First-principles data

| crystal | symmetry | method | remark | shear modulus (Hill average) [GPa] | Young's modulus (Hill average) [GPa] | Poisson's ratio (Hill average) | longitudinal speed of sound in a polycrystal [km/s] | transverse speed of sound in a polycrystal [km/s] | elastic Debye temperature [K] |
|---|---|---|---|---|---|---|---|---|---|
| ZnTiO3 | Pna21 | rigid-ion Morse (force field) | doubtful | 101.8 | 253.9 | 0.247 | 7.522 | 4.359 | 668.7 |